First-principles data

HSE06 run on monoclinic GaZnCuSe3 (#8) finished: theoretical widest gap in the density of states around E_F = 1.210 eV, theoretical E_LUMO − E_HOMO = 1.210 eV